KNb<sub>13</sub>O<sub>33</sub> in #12 | r2SCAN shifted to the HSE06 gap | energy at which direct absorption first reaches 1 per micrometre 4.24 eV | computed absorption threshold measured from the band-gap energy 1.02 eV | energy at which direct absorption first reaches 10 per micrometre 4.43 eV | direct absorption coefficient at 589 nm 0.00 per μm | ideal PCE at 0.5 μm absorber thickness (direct transitions only) 0.0 %
C<sub>10</sub>H<sub>13</sub>NO<sub>4</sub> in #2 | r2SCAN+rVV10 shifted to the HSE06 gap | energy at which direct absorption first reaches 1 per micrometre 3.86 eV | computed absorption threshold measured from the band-gap energy 0.20 eV | energy at which direct absorption first reaches 10 per micrometre 4.74 eV | direct absorption coefficient at 589 nm 0.00 per μm | ideal PCE at 0.5 μm absorber thickness (direct transitions only) 0.2 %